r2SCAN with spin–orbit coupling predicts that c-Zr3N4 [I-43d] has a spin-orbit splitting energy Δ0 of the valence band of 0.080 eV, a spin-splitting energy ΔE (VB) of 0.00 meV and a spin splitting ΔCB of 0.00 meV.

r²SCAN predicts that Sc6AgAl3 [P21/m] has a net magnetization of 0.00 Bohr magnetons per atom.

r²SCAN gives 193Ir Mössbauer spectroscopy of Ti2Fe3Ir [No. 194] an isomer shift at Ir nuclei with respect to a metallic Ir absorber of 1.93 mm/s.

r²SCAN gives Nb2V3Cr [No. 166] a D(EF) of 0.63 per eV per atom.

r²SCAN predicts that CsEuO2 [No. 194] has a magnitude of CQ(O) of 0.850 MHz and a highest pure quadrupole resonance frequency of oxygen of 0.255 MHz.

r²SCAN predicts that La3Rh2 [R-3c] has a volume of 29.4 A^3/atom.

r2SCAN shifted to the HSE06 gap predicts that KPd2O3 [No. 166] has a calculated onset energy in excess of the band gap Eg of 0.29 eV, an E_onset (direct absorption, α = 10/μm) of 2.77 eV, an α_direct at λ = 589 nm of 0.71 per μm and an ideal solar cell efficiency for a 0.5 μm thick absorber with direct absorption only of 12.2 %.

r²SCAN gives Mg3Zn [No. 63] an ε1 at 633 nm of -35 and a dielectric loss factor ε″ at 633 nm wavelength of 20.

r²SCAN gives Sr2Ni3IrAs4 [No. 115] a principal component of the electric field gradient at the strontium site of 0.94 ×10²¹ V/m², an EFG asymmetry parameter η at the Sr site of 0.08, a magnitude of CQ(Sr) of 6.90 MHz and a highest pure quadrupole resonance frequency of strontium of 1.15 MHz.

r²SCAN predicts that Hf3V8In [R3m] has a 5p-projected electron count per In site in the occupied bands of 2.8 and an EF-referenced center of mass of the occupied In 5p partial DOS of -2.74 eV.

r²SCAN gives Zr3Ir2Zn3 [No. 189] a calculated Eg (with SOC) of 0.00 eV.

r²SCAN gives SrPd2CuGa4 [No. 166] a distance between the nearest copper and gallium atoms of 2.56 angstrom, a distance between the nearest palladium and gallium atoms of 2.59 angstrom and a distance between the nearest strontium and gallium atoms of 3.22 angstrom.

HSE gives Co3Rh [Pm-3m] a calculated VBM–CBM gap of 0.00 eV.

r²SCAN predicts that Hf4AlN2 [No. 63] has a σ_abs/V for a small spherical nanoparticle in water at λ = 400–700 nm of 15 μm²/μm³ and a σ_abs/V for a small spherical nanoparticle in water at λ = 700–1350 nm of 5.7 μm²/μm³.

r2SCAN+rVV10 predicts that C6H4BrNO [No. 14] has an electron effective mass of 12.00 m₀.

r²SCAN predicts that ScIrPdIn [F-43m] has a DOS(EF) (with SOC) of 0.49 per eV per atom.

r²SCAN gives NiCu2Zn2 [No. 65] a mean Bader effective charge QB of Ni of -0.24 e, a mean Bader effective charge QB of Cu of -0.07 e and a mean Bader effective charge QB of Zn of 0.19 e.

r²SCAN gives full-Heusler Co2CrGe a saturation magnetisation μ_0M_s of 1.01 T and a P(EF) of 98 %.

r²SCAN predicts that CaMgAu [P-62m] has a bulk modulus of 54 GPa.

r2SCAN+rVV10 predicts that C7H7MgNO6 [No. 15] has an electron effective mass of 3.70 m₀.

r2SCAN+rVV10 shifted to the HSE06 gap gives C12H16N2O12 [No. 2] an E_onset (direct absorption, α = 1/μm) of 4.51 eV, a calculated onset energy in excess of the band gap Eg of 0.06 eV, an E_onset (direct absorption, α = 10/μm) of 5.51 eV, an α_direct at λ = 589 nm of 0.00 per μm and an ideal solar cell efficiency for a 0.5 μm thick absorber with direct absorption only of 0.0 %.

r²SCAN gives NbFeGe [Amm2] a volume scaling exponent of the magnetic moment of 1.43 and a bulk modulus B of 173 GPa.

r²SCAN gives Cd3(SeO3)2(SeO4) [P21] an electron effective mass of 1.20 m₀.

r²SCAN gives LaMnSi2 [No. 11] a D(EF) of 0.47 per eV per atom.